DFT results

(NO)(BrF4) in I4cm
functional: HSE06
calculated E_g^dir: 3.28 eV

Ag2HgSiTe4 in P-42m
functional: HSE06
calculated bandgap: 0.5 eV